Within r2SCAN+rVV10, the band of the symmetric C-H stretch of CH3 bonded to C (2 modes per cell) at the reacting site after the step O-H* + Hf(MeCp)2Me(OMe) → O-Hf(MeCp)2Me* + MeOH on hydroxylated α-cristobalite SiO<sub>2</sub>(101) (single silanols, 4.9 OH/nm²) (1.6 nm² cell) (remark: the product may have lower forms) is found to have an average length of the stretching bonds of 1.094 Å and a bond-projected interatomic force constant in Cartesian coordinates of 29.6 eV/Å².